DFT results

Q: What does r2SCAN give for a tungstia(001) slab [#113] (a half layer of O termination above W, from the bulk band edges)?
A: The IP is 8.0 eV.

Task: estimate the HSE06 result for the (010) surface of Zn3GeF8 [Cm] (ending in Zn3GeF8 over Zn3GeF8, from the bulk band edges).
Answer: IP 7.9 eV

Task: estimate the r2SCAN result for a Sr₂Ag₂NiO₂Se₂(001) slab [#139] (a half layer of Ag termination above Se, from the bulk band edges).
Answer: IP 5.3 eV

Task: estimate the r2SCAN result for a fluoro-tremolite Ca₂Mg₅Si₈O₂₂F₂(010) slab (a half layer of O termination above Ca, from the bulk band edges).
Answer: IP 7.8 eV

Q: What does r2SCAN give for the (021) surface of InGa7N8 [Cm] (ending in Ga4N3 over N, from the bulk band edges)?
A: The IP is 6.0 eV.

Q: What does r2SCAN give for a BaCu(SeO₃)₂(100) slab [#31] (Cu termination above 2 O, from the bulk band edges)?
A: The IP is 6.4 eV.

Task: estimate the r2SCAN result for the (11-20) surface of Ho3CuSiS7 [P63] (ending in Ho (out of HoS) over Ho, S (out of HoS) and S, from the bulk band edges) (remark: 4f levels left out).
Answer: IP 4.3 eV

Task: estimate the r2SCAN result for an orthorhombic lanthanum gallium oxide(100) slab (O termination above LaGaO, from the bulk band edges).
Answer: IP 6.6 eV